Calculated properties

formula; space group; case; functional; remark; result
ordered In0.125Ga0.25Al0.625N; Pmm2; neutral nitrogen-site vacancy (VN) (site 2 of 6), 32-atom supercell; TM; doubtful; "M_tot per cell 0.168 μ_B; maximum site-projected spin moment 0.037 μ_B"
CaTaN2; R-3m; -; PET-MAD-S 1.6 (machine-learned potential); without LO-TO splitting; highest phonon wavenumber at q = 0 (without LO–TO splitting) 653 cm-1
Li2NbF6(10-10) surface; P-31m; 8.6 Å thick film; PBEsol; -; computed band gap E_g 0.00 eV
Ir3Co4(010) surface; P-1; 10.4 Å thick film; r2SCAN; doubtful; work function 4.92 eV
Ta2MoSi2C5; P3m1; neutral carbon-on-molybdenum antisite defect (CMo), 40-atom supercell; PBEsol; -; near-Fermi-level density of states (DOS, window half-width ≈ 0.4 eV) 0.374 states/eV per atom
Y2Pd2Au; P4/mbm; (100) surface, 14.8 Å film; HSE06; -; computed band gap E_g 0.00 eV
La2PdO2; I4/mmm; -; HISS; -; computed band gap E_g 0.25 eV
GeTe; R-3m; sheet, 3 layers; r2SCAN+SOC; -; ionization potential 4.04 eV
Ba3Sc2TaO9; P-3m1; neutral Sc-on-Ba antisite (site 1 of 2), 30-atom cell; r2SCAN+SOC; -; near-Fermi-level density of states (DOS, window half-width ≈ 0.4 eV) 0.428 states/eV per atom
Ti2CGe; R-3m; tungsten on the titanium site (WTi), 1 of 14 replaced; r2SCAN+SOC; -; near-Fermi-level density of states (DOS, window half-width ≈ 0.4 eV) 0.533 states/eV per atom
NbMo2; P-3m1; -; PET-MAD-S 1.6 (machine-learned potential); -; average volume per atom 16.4 A^3/atom
IrGe4; P3121; Sc substituting for Ir, 1 in 6; HISS; -; near-Fermi-level density of states (DOS, window half-width ≈ 0.4 eV) 0.235 states/eV per atom
zeta′-Au5Sn; -; sodium on the tin site (NaSn), 1 of 4 replaced; optB88-vdW; doubtful: it includes the strain energy of another functional's geometry; substitution energy E_sub -0.91 eV
Ti2Pd9Al; P4/mmm; Zn substituting for Al, 1 in 4; r2SCAN+SOC; -; near-Fermi-level density of states (DOS, window half-width ≈ 0.4 eV) 0.465 states/eV per atom
Cs2IrClBr5; I4mm; -; PBEsol; -; "near-Fermi-level density of states (DOS, window half-width ≈ 0.4 eV) 0.682 states/eV per atom; spin polarisation near the Fermi level -28.08 %; maximum site-projected spin moment 0.520 μ_B"
Bi2S2Te; R-3m; two-dimensional (2D) nanosheet, thickness of 3 layers; HISS+SOC; -; ionization potential 6.48 eV
Zr2FePd9; P4/mmm; -; r2SCAN+rVV10; -; "near-Fermi-level density of states (DOS, window half-width ≈ 0.4 eV) 0.349 states/eV per atom; spin polarisation near the Fermi level -24.46 %; maximum site-projected spin moment 3.705 μ_B"
Ru5Al6; C2/m; -; BEEF-vdW; -; near-Fermi-level density of states (DOS, window half-width ≈ 0.4 eV) 0.767 states/eV per atom
RhPt2Ga2; P-3m1; -; r2SCAN-L; -; near-Fermi-level density of states (DOS, window half-width ≈ 0.4 eV) 0.243 states/eV per atom
AgZnIn; P3m1; magnesium on the indium site (MgIn), 1 of 9 replaced; HISS; doubtful; near-Fermi-level density of states (DOS, window half-width ≈ 0.4 eV) 0.249 states/eV per atom
RbCaH3; Pm-3m; Y substituting for Ca, 1 in 8; DSH; doubtful: the k-mesh, or the interpolation on it, may be too coarse; "computed largest energy gap near the Fermi level 4.216 eV; M_tot per cell 1 μ_B; maximum site-projected spin moment 0.254 μ_B"
ZrCuAl; Imma; -; PBEsol; -; near-Fermi-level density of states (DOS, window half-width ≈ 0.4 eV) 0.950 states/eV per atom
CoPd4Al5(110) surface; P4/mmm; 4.2 Å thick film; HISS; -; net spin moment 0.17 μ_B/atom
Pt5ZnAl2; Cmmm; neutral zinc-site vacancy (VZn), 32-atom cell, chemical potentials of the pure elements; HSE06; doubtful: it includes the strain energy of another functional's geometry; E_form 2.36 eV